a free-standing (100) film of 2 cation layers cut from antipolar orthorhombic (Pbca) ZrO2, indexed on a 10.1 × 5.3 × 5.1 Å cell, bare by r2SCAN+rVV10 (remark: not checked against measurements) → spacing between cation layers 1 and 2 (counted from the surface, mean of both faces) 2.167 Å
bare GaN(10-10), etch step PF3(g) → F (on 1 Ga) + PF2 (on 1 Ga and 1 N) (PF3 breaking its P-F bond), 0.99 nm² cell by r2SCAN+rVV10 (remark: charges from the smooth valence density) → total Bader charge of the atoms that came from the gas (with the products adsorbed) 0.16 e
the reaction Cu(CH3C(O)CHC(CH2)O)(acac)* → Cu(acac)* + CH3C(O)CHC(CH2)O* on Al-terminated θ-CuAl2(001), acac: acetylacetonate by rev-vdW-DF2 (remark: this method puts whole depositions too far uphill; the surface itself rearranges; a bond is so stretched that an adsorbate may be little more than its pieces) → reaction energy (each species adsorbed separately) -1.01 eV
orthorhombic NiSi (nickel monosilicide) (space group Pnma), off-center N on the Si site by RPBE (remark: not checked against measurements) → formation energy relative to that of N's most stable site (extreme Ni-rich limit, where a native defect costs no energy) 0.04 eV, formation energy relative to that of N's most stable site (extreme Si-rich limit, where a native defect costs no energy) 3.53 eV, formation energy relative to that of N's most stable site (chemical potentials midway between their two extremes) 1.66 eV
BH2* on Ru(0001) by rev-vdW-DF2 → net Bader charge on the adsorbate -0.18 e, work function change on adsorption (one adsorbate per 1.02 nm²) -0.11 eV, highest harmonic wavenumber of the adsorbate 1872 cm-1
pristine Co(0001), ordered monolayer of the carboxylic acid C12H24O2 (R-COOH → RCOO* + ½ H2, R = undecyl), packing density 5.44 molecules/nm², 2 per supercell by optB88-vdW on rev-vdW-DF2 geometries (remark: not checked against measurements; noisy by about 0.05 eV) → work function of the uncoated surface 5.24 eV
α-beryllium oxide, interstitial Mg atom, chemical potentials referenced to the elemental phases by HSE06 hybrid DFT (remark: a lower state may be missing; the guest may have taken a host atom's site; not checked against measurements) → formation energy with Fermi level at valence band top (charge 0) 9.38 eV
H interstitial in an amorphous In-Zn mixed oxide (In:Zn = 1:1 by moles of metal), EF − E_CBM = 0, Δμ = 0 with respect to ½H2 by HISS (remark: a learned potential made the glass; not checked against measurements) → standard deviation over samples of the formation energy at the most stable site (charge +1) 0.15 eV, standard deviation over samples of the formation energy at the most stable site (charge -1, counting only the hydride at -1) 0.18 eV